Computed values

## Rh5Pd3Mo (Imm2)
revTPSS results
density of states within about 0.4 eV of the Fermi energy: 1.006 states/eV per atom